First-principles data

1. Ru (P63/mmc), adsorbed atomic O on the (0001) surface, unreconstructed, with the A step (close-packed, with a square microfacet), on the vicinal (01-19) surface with terraces 10.5 Å wide on average, between A and B steps in turn, one O per 8.1 Å of step: r2SCAN+rVV10 on rescaled PBEsol geometries (remark: not checked against measurements; the binding is too near zero to tell its sign) step binding energy (most stable step site vs. most stable terrace site, positive if the step is favored) 0.04 eV, ΔE_step per unit step length (O, terrace → step) -5 meV/Å, dilute-limit Boltzmann estimate of log10(best step site occupancy/best terrace site occupancy) at 25 °C 0.7, dilute-limit Boltzmann estimate of log10(best step site occupancy/best terrace site occupancy) at 200 °C 0.4, dilute-limit Boltzmann estimate of log10(best step site occupancy/best terrace site occupancy) at 400 °C 0.3